Computed values

formula; space group; system; functional; remark; energy of formation [eV per atom]; observed
Sr2Pb2Bi2AsCl3; Cm; -; LDA; -; -1.25; -
Hg7Se2Te5; Cm, No. 8; -; MACE-MPA-0+D3(BJ) (machine-learned potential); -; -0.12; -
MgCuO2; P21/m; -; PBEsol; -; -1.64; -
ordered Sn0.5Ge0.5Bi2Se4; -; sheet; r2SCAN; doubtful: it includes the strain energy of another functional's geometry; -0.34; -
ordered SnS1.25Se0.75; Pm, No. 6; -; MACE-MPA-0+D3(BJ) (machine-learned potential); -; -0.49; -
ordered InCl0.5Br0.5; Amm2, No. 38; -; rev-vdW-DF2; -; -0.92; -
IrSSb; Pmn21, No. 31; -; LDA; -; -0.56; -
CTa2; P-31m, No. 162; -; PBEsol; -; -0.62; CTa2 (P-3m1): formation enthalpy = -210 kJ/mol (298.15 K)
cubic NSc; -; -; LAK; doubtful: it includes the strain energy of another functional's geometry; -2.11; formation enthalpy = -284.5 kJ/mol (single crystal, 298 K)
ordered In0.6Ga0.2Al0.2P; R3m, No. 160; -; r2SCAN; doubtful: it includes the strain energy of another functional's geometry; -0.44; -
FeGa2F9; P-3m1; -; PBE; -; -2.42; -
ordered Sc0.5Al0.25Ga0.25N; Cm, No. 8; -; LDA; -; -1.62; -
HfMoP; P-62m; -; PBEsol; doubtful: it includes the strain energy of another functional's geometry; -1.05; -
Co3Fe3NiPd2; P31m, No. 157; -; PET-OMat-S (machine-learned potential); -; 0.06; -
BaHf2O6Pb; I4mm, No. 107; -; SevenNet-l3i5 (machine-learned potential); -; -2.97; -
HfPtGe2; Pmn21; -; r²SCAN+rVV10; doubtful: it includes the strain energy of another functional's geometry; -0.54; -
CdClHgP; R3m, No. 160; -; PBEsol+D3(BJ); doubtful: it includes the strain energy of another functional's geometry; -0.21; -
Li2H4O2BrCl; P21/m; -; PBE+D3; -; -1.40; -
Pt2S6Sn; C2/m, No. 12; -; PET-OMAD-S+D3(BJ) (machine-learned potential); doubtful: it relaxed to a cell whose proportions differ from the given one's by over 8%; -0.54; -
CNa4Se2SiZn4; I4mm, No. 107; -; MACE-MPA-0 (machine-learned potential); -; -0.18; -
AgI4In; P2/m, No. 10; sheet, 1 layer; MACE-MPA-0+D3(BJ) (machine-learned potential); -; -0.63; -
BaO6RuSrTi; P4mm, No. 99; -; MACE-MPA-0 (machine-learned potential); -; -2.58; -
Ga3Al5Sb3As5; Cm; -; PET-OMat-S+D3(BJ) (machine-learned potential); -; -0.22; -
C2SiW; P63mc, No. 186; -; rSCAN; doubtful: it includes the strain energy of another functional's geometry; 0.26; -